DFT results

When carbon occupying one selenium site in a single layer of 2H-WSe2 in vacuum with both in-plane lattice constants expanded by 2% is calculated with rev-vdW-DF2 (remark: not checked against measurements), the formation energy when neutral (from graphite and solid Se) is 2.98 eV.
We ran r²SCAN+rVV10 on W_Mo–H_ad complex in free-standing monolayer 2H-MoS2 (remark: not checked against measurements) and found that its formation energy when neutral (from bcc W, H2 gas and bcc Mo) is 1.79 eV.
We ran r²SCAN+rVV10 on C on S's site in free-standing monolayer 2H-WS2 (remark: not checked against measurements) and found that its formation energy when neutral (from graphite and α-S) is 3.81 eV.